| Compound | Space group | Theory | G-modulus [GPa] | E-modulus [GPa] |
|---|---|---|---|---|
| tetragonal Ti₂GaSb₃ | P-4m2, #115 | DFT (r2SCAN) | 72 | 174 |
| orthorhombic Ca₂In | Pnma, #62 | r2SCAN+rVV10 | 18 | 46 |